DFT results

Q: What does HSE06 on r2SCAN geometries give for an O atom (neighbours Zn at 1.92 Å (which has 4 O), In at 2.07 Å (5 O), In at 2.13 Å (4 O); 2.62 Å from the defect) at an O vacancy holding two H (charge +1; as one H on metal and a hydroxyl; the missing O was bonded to 1 In, 1 Ga and 1 Zn; nearest metals Ga at 1.7 Å, Zn at 2.0 Å, Zn at 2.9 Å, In at 3.0 Å and In at 3.6 Å) in InGaZnO4 (amorphous, low density, 5.24 g/cm³) (remark: not checked against measurements; a learned potential made the glass)?
A: The ¹⁷O a_iso is -112 MHz, the principal value of A(¹⁷O) with the smallest magnitude is -99.0 MHz, the ¹⁷O hyperfine principal value (intermediate in magnitude) is -100 MHz and the principal ¹⁷O hyperfine coupling constant of largest magnitude is -137 MHz.